Calculated properties

We ran r2SCAN meta-GGA on tetragonal La2RhPt3P4 [P-4m2, #115] and found that its formation enthalpy is -1.2 eV per atom.
When orthorhombic Nb12Ga3Ge [Pmmm, #47] is calculated with r2SCAN meta-GGA, the formation enthalpy is -0.3 eV per atom.
We ran r2SCAN meta-GGA on orthorhombic CaIrGa3Al [Pmma, #51] and found that its formation enthalpy is -0.6 eV per atom.
When triclinic FrMn2O4 [P-1, #2] is calculated with r2SCAN+U, the formation enthalpy is -1.8 eV per atom.
When C14H12Br2O6Zn [C2/c] is calculated with r2SCAN+rVV10, the formation enthalpy is -0.4 eV per atom.
When LiAgUTe3 [Cmcm] is calculated with r2SCAN+rVV10, the formation enthalpy is -0.8 eV per atom.
When tetragonal Fe4Ir2GaGe [P-4m2, #115] is calculated with r2SCAN meta-GGA, the formation enthalpy is -0.2 eV per atom.
We ran r2SCAN+rVV10 on orthorhombic Fr8Sb2Te [Immm, #71] and found that its formation enthalpy is -0.7 eV per atom.
We ran r2SCAN+rVV10 on monoclinic Rb2ZnSb2 [C2/m, #12] and found that its formation enthalpy is -0.4 eV per atom.
We ran r2SCAN meta-GGA on cubic Y3Ru4Ga4 [I-43m, #217] and found that its formation enthalpy is -0.5 eV per atom.
When tetragonal Ca2Mn2As2N [I4/mmm, #139] is calculated with r2SCAN meta-GGA, the formation enthalpy is -1.0 eV per atom.
When orthorhombic NiPdRhS4 [Imma, #74] is calculated with r2SCAN meta-GGA, the formation enthalpy is -0.5 eV per atom.
We ran r2SCAN+rVV10 on rhombohedral GeAt2 [R-3m, #166] and found that its formation enthalpy is -0.2 eV per atom.
When monoclinic K3Mn2Cl9 [C2/c, #15] is calculated with r2SCAN+U+rVV10, the formation enthalpy is -1.7 eV per atom.
When CsHg2InBr8 [P-1] is calculated with r2SCAN+rVV10, the formation enthalpy is -0.9 eV per atom.
We ran r2SCAN meta-GGA on rhombohedral Ba2Pd6GaAl [R-3m, #166] and found that its formation enthalpy is -0.7 eV per atom.
We ran r2SCAN meta-GGA on Ni12Al3Si [P4/mmm] and found that its formation enthalpy is -0.4 eV per atom.
We ran r2SCAN meta-GGA on tetragonal Ni12GaGe3 [P4/mmm, #123] and found that its formation enthalpy is -0.3 eV per atom.
We ran r2SCAN meta-GGA on Pt7GaGe2Bi2 [I4/mmm] and found that its formation enthalpy is -0.3 eV per atom.
We ran r2SCAN meta-GGA on trigonal Mg3ZrCo8 [P3m1, #156] and found that its formation enthalpy is -0.1 eV per atom.
We ran r2SCAN meta-GGA on Hf2Pt [Fd-3m] and found that its formation enthalpy is -0.8 eV per atom.
We ran r2SCAN+rVV10 on Ag2Hg7P8I6 [C2/m] and found that its formation enthalpy is -0.2 eV per atom.
We ran r2SCAN meta-GGA on rhombohedral KTc(PO4)2 [R-3, #148] and found that its formation enthalpy is -2.1 eV per atom.
When orthorhombic NaHgAsO4 [Cmcm, #63] is calculated with r2SCAN meta-GGA, the formation enthalpy is -1.3 eV per atom.